When gaseous AsF4 (name: arsenic tetrafluoride) is calculated with binary-encounter-Bethe (BEB) theory on G0W0 levels//ωB97X-D3(BJ) (remark: not checked against measurements), the total electron-impact ionization cross section at 12 eV is 0.00696 Å², the total electron-impact ionization cross section at 15 eV is 0.0934 Å², the total electron-impact ionization cross section at 20 eV is 0.968 Å², the total electron-impact ionization cross section at 30 eV is 3.28 Å², the total electron-impact ionization cross section at 50 eV is 5.86 Å² and the total electron-impact ionization cross section at 70 eV is 6.97 Å². We ran binary-encounter-Bethe (BEB) theory on G0W0 levels//ωB97X-D3(BJ) on gaseous YCl3(py) (name: trichloro(pyridine)yttrium) (remark: not checked against measurements) and found that its total electron-impact ionization cross section at 12 eV is 0.837 Å², its total electron-impact ionization cross section at 15 eV is 4.73 Å², its total electron-impact ionization cross section at 20 eV is 10.9 Å², its total electron-impact ionization cross section at 30 eV is 19.4 Å², its total electron-impact ionization cross section at 50 eV is 26.2 Å² and its total electron-impact ionization cross section at 70 eV is 27.4 Å². When gaseous GaBr3(OMe2) (name: tribromo(dimethyl ether)gallium) is calculated with binary-encounter-Bethe (BEB) theory on G0W0 levels//ωB97X-D3(BJ) (remark: not checked against measurements), the total electron-impact ionization cross section at 12 eV is 1.26 Å², the total electron-impact ionization cross section at 15 eV is 4.58 Å², the total electron-impact ionization cross section at 20 eV is 9.91 Å², the total electron-impact ionization cross section at 30 eV is 16.9 Å², the total electron-impact ionization cross section at 50 eV is 22.2 Å² and the total electron-impact ionization cross section at 70 eV is 23.0 Å². When gaseous SrCl2 (name: strontium dichloride) is calculated with binary-encounter-Bethe (BEB) theory on G0W0 levels//ωB97X-D3(BJ) (remark: not checked against measurements), the total electron-impact ionization cross section at 12 eV is 0.918 Å², the total electron-impact ionization cross section at 15 eV is 3.28 Å², the total electron-impact ionization cross section at 20 eV is 6.26 Å², the total electron-impact ionization cross section at 30 eV is 9.60 Å², the total electron-impact ionization cross section at 50 eV is 11.6 Å² and the total electron-impact ionization cross section at 70 eV is 11.5 Å². We ran binary-encounter-Bethe (BEB) theory on G0W0 levels//ωB97X-D3(BJ) on gaseous BF3(SMe2) (name: (dimethyl sulfide)trifluoroboron) (remark: not checked against measurements) and found that its total electron-impact ionization cross section at 12 eV is 0.128 Å², its total electron-impact ionization cross section at 15 eV is 0.708 Å², its total electron-impact ionization cross section at 20 eV is 3.25 Å², its total electron-impact ionization cross section at 30 eV is 7.91 Å², its total electron-impact ionization cross section at 50 eV is 12.4 Å² and its total electron-impact ionization cross section at 70 eV is 13.8 Å². When gaseous TaClBr4 (name: tetrabromochlorotantalum) is calculated with binary-encounter-Bethe (BEB) theory on G0W0 levels//ωB97X-D3(BJ) (remark: not checked against measurements), the total electron-impact ionization cross section at 12 eV is 1.02 Å², the total electron-impact ionization cross section at 15 eV is 5.07 Å², the total electron-impact ionization cross section at 20 eV is 11.6 Å², the total electron-impact ionization cross section at 30 eV is 19.3 Å², the total electron-impact ionization cross section at 50 eV is 24.4 Å² and the total electron-impact ionization cross section at 70 eV is 24.8 Å². We ran binary-encounter-Bethe (BEB) theory on G0W0 levels//ωB97X-D3(BJ) on gaseous c-C4H8 (name: cyclobutane) (remark: not checked against measurements) and found that its total electron-impact ionization cross section at 12 eV is 0.166 Å², its total electron-impact ionization cross section at 15 eV is 1.36 Å², its total electron-impact ionization cross section at 20 eV is 3.84 Å², its total electron-impact ionization cross section at 30 eV is 7.64 Å², its total electron-impact ionization cross section at 50 eV is 10.7 Å² and its total electron-impact ionization cross section at 70 eV is 11.3 Å². We ran binary-encounter-Bethe (BEB) theory on G0W0 levels//ωB97X-D3(BJ) on gaseous SiF(OMe)3 (name: fluorotrimethoxysilane) (remark: not checked against measurements) and found that its total electron-impact ionization cross section at 12 eV is 0.0939 Å², its total electron-impact ionization cross section at 15 eV is 1.21 Å², its total electron-impact ionization cross section at 20 eV is 4.43 Å², its total electron-impact ionization cross section at 30 eV is 10.0 Å², its total electron-impact ionization cross section at 50 eV is 15.4 Å² and its total electron-impact ionization cross section at 70 eV is 17.0 Å².